Computed values

amorphous ternary oxide containing gallium and zinc in a mole ratio of 1 to 1, Zn atom (bonded to 4 O; 3.62 Å from the defect) at an O vacancy holding one H (charge -1; as H on metal; the missing O was bonded to 1 Ga and 2 Zn; nearest metals Zn at 1.5 Å, Zn at 2.1 Å, Ga at 2.7 Å, Ga at 2.9 Å and Ga at 3.4 Å) / LAK on r2SCAN geometries (remark: such values missed their lab check; a learned potential made the glass; metals trap two of the electrons) / quadrupole coupling C_Q of ⁶⁷Zn: -19.1 MHz
amorphous Al2O3 on an amorphous InGaZn4O7 substrate, O atom (bonded to 2 Al at 1.68 to 1.69 Å with an angle of 131°; 3.0 Å into the amorphous Al2O3 from the interface) in a stack / HSE06 ΔSCF (remark: atoms' shifts narrowly missed their lab check; one small model of the interface) / core-level O 1s binding-energy shift (relative to the mean line inside the amorphous Al2O3): -1.33 eV